Calculated properties

SiGeO$_4$ (C222$_1$, #20)
functional: r²SCAN
volume per atom: 14.4 Å³ per atom

sphalerite (ZnS), Zn-site Pb, substituted fraction x = 1/16
functional: HSE06
computed widest band gap in the vicinity of the Fermi level: 2.450 eV
computed energy gap between occupied and unoccupied states: 2.450 eV
measured: undoped ZnS (β, F-43m): band gap = 3.6 eV (0 K)

GaAl$_2$P$_3$ (110) (C222$_1$, #20), d$_{slab}$ = 5.2 Å
functional: r²SCAN
valence band maximum below the vacuum level: 5.96 eV

Rh$_3$Ni$_7$ (100) (C2/m, #12), d$_{slab}$ = 12.7 Å
functional: r²SCAN
density of states within about 0.2 eV of the Fermi energy: 1.184 states/eV per atom
near-E$_F$ spin polarization: -69.77 %
maximum atom-resolved spin moment: 1.092 Bohr magnetons

MgIrCoAl (F$\bar{4}$3m, #216)
functional: r²SCAN
unit cell dimension a: 5.945 Å

LaVNiP$_2$ (100) (I$\bar{4}$m2, #119), d$_{slab}$ = 5.7 Å
functional: HSE06
computed bandgap: 0.00 eV

AlNbO4 (C2/c), neutral Nb vacancy, 24-atom cell
functional: PBEsol
total magnetic moment per cell: 5 Bohr magnetons
maximum atom-resolved spin moment: 0.843 Bohr magnetons

Ca$_2$CuF$_8$ (100) (C2/m, #12), d$_{slab}$ = 8.9 Å
functional: r2SCAN+SOC
surface energy σ: 0.56 J/m^2